DFT results

ThZnGe2 (I4/mmm) by r2SCAN meta-GGA -> thorium electric field gradient (V_zz) 12.9 ×10²¹ V/m², Th-site field-gradient asymmetry parameter 0.00, magnitude of the Th quadrupole coupling constant 971 MHz, highest ν_NQR(Th) 291 MHz, zinc electric field gradient (V_zz) -2.04 ×10²¹ V/m², Zn-site field-gradient asymmetry parameter 0.00
LaNiRh4Sn2 (#166) by r2SCAN meta-GGA -> occupation n_4d per Rh atom 8.5, band center ε_4d − E_F of occupied Rh states -2.45 eV, occupation n_5s per Sn atom 1.3, band center ε_5s − E_F of occupied Sn states -8.38 eV, occupation n_5p per Sn atom 2.6, band center ε_5p − E_F of occupied Sn states -3.78 eV